Crystal, Case, Functional, Remark, Result
gaseous RhBr3, name: rhodium tribromide, B2GP-PLYP-D3(BJ)//ωB97X-D3(BJ), "not checked against measurements; a ground state's spin is unsure; not a one-electron transition, so may not be a spectrum's first strong band", VDE of the anion 4.43 eV
"aqueous cleavage of the Zn-O bond of Zn(OH)(H2O)2-OIn(OH)2(H2O) (a cluster model of an oxide of In, Ga, Zn or Sn, such as IGZO or ITO) by F⁻", "3 additional explicit water molecules, 1 M etchant, pathway in which the metal first binds the incoming group", ωB97M-V/SMD//B3LYP-D4, "this method missed its lab check; the metal has fewer neighbors than in many solids, so may react far more easily than its film; the metal may hold too few waters; ωB97M-V's barriers on metals are below measured ones; forms with a further bridge, which can be much lower, were left out", gas-phase electronic energy component of the Gibbs free energy of activation at 25 °C 72.6 kJ mol⁻¹; implicit-solvent correction to the activation free energy at 25 °C -32.4 kJ mol⁻¹; ZPE part of the Gibbs barrier (25 °C) -2.2 kJ mol⁻¹; finite-temperature enthalpy correction to the Gibbs free energy barrier (without ZPVE) at 25 °C 0.2 kJ mol⁻¹; activation entropy term −TΔS‡ at 25 °C -3.6 kJ mol⁻¹